compound & space group & method & static dielectric constant ε$_{0}$ & observed \\
\hline
Ta$_{2}$O$_{3}$F$_{4}$ & Cmcm & HSE06 & 17 & - \\
Pr2O3 & P-4m2 & r²SCAN & 22 & Pr2O3 (phase not stated): static permittivity = 30 (gate dielectric) \\
SrThN2 & R-3m & r²SCAN+rVV10 & 55 & - \\
LiLuO$_{2}$ & I4$_{1}$/amd & HSE06 & 22 & - \\
CsLi$_{2}$(OH)$_{3}$ & P2$_{1}$/m & r²SCAN & 8 & - \\
zinc-blende BSb & - & r²SCAN & 11 & - \\
MgCdSi$_{2}$As$_{4}$ & Pc & r²SCAN+rVV10 & 12 & - \\
Lu2CCl2 & R-3m & r²SCAN+rVV10 & 21 & - \\